First-principles data

compound; space group; case; method; mean outward shift of the defect site's first shell of neighbours [Å]; largest shift of a host atom [Å]
rhombohedral ordered Ge1.5Si1.5N4; R-3m, No. 166; neutral Ge vacancy (V_Ge) (4-fold site), simulation box of 28 atoms; GGA-PBE; 0.165; 0.198
trigonal ordered HfS1.5Se0.5; P3m1, No. 156; neutral S antisite on the Se site (S_Se), simulation box of 24 atoms; PBE+D3(BJ); -0.022; 0.023
tetragonal ordered Sn0.25Si0.25Ge0.5; P-4m2, No. 115; neutral Ge antisite on the Sn site (Ge_Sn), simulation box of 32 atoms; r²SCAN; -0.131; 0.131
monoclinic ordered Zr0.25Ti0.75O2; Cm, No. 8; neutral Zr antisite on the Ti site (Zr_Ti) (site 3 of 3), simulation box of 36 atoms; GGA-PBEsol; 0.095; 0.135
triclinic ordered Ga0.75Al0.25As; P1, No. 1; neutral Al vacancy (V_Al), 32-atom supercell under +1% (001) biaxial strain ({311} of the parent cubic lattice); GGA-PBEsol; -0.264; 0.295
InGa2AlAs4; R3m; neutral As vacancy (next to 4 Ga), 32-atom cell; GGA-PBE; -0.094; 0.483
rhombohedral Ge1 Sb2 Se2 Te2; R3m, No. 160; neutral Se antisite on the Sb site (Se_Sb) (next to 3 Sb and 3 Se), simulation box of 28 atoms; rev-vdW-DF2; 0.035; 0.169
Zr2MoRh3; R-3m; neutral Rh vacancy, 24-atom cell; GGA-PBE; -0.031; 0.122
triclinic Ge11 Si1; P1, No. 1; neutral Si antisite on the Ge site (Si_Ge) (site 11 of 11), simulation box of 24 atoms; GGA-PBE; -0.039; 0.047
tetragonal Cr2 Tl1; I4/mmm, No. 139; neutral Tl antisite on the Cr site (Tl_Cr), simulation box of 27 atoms; GGA-PBEsol; 0.227; 0.244
rhombohedral ordered Cd0.75Zn0.25S0.75Se0.25; R3m, No. 160; neutral Se antisite on the S site (Se_S), simulation box of 32 atoms; r²SCAN; 0.087; 0.100
trigonal ordered In0.25Ga0.25Al0.5P; P3m1, No. 156; neutral P vacancy (V_P) (next to 3 Al and 1 Ga), simulation box of 32 atoms; GGA-PBEsol; -0.126; 0.456